Simulation summary

Formula  Space group  Theory  B_0 [GPa]
monoclinic CCaCo  P2₁/c, no. 14  r²SCAN  109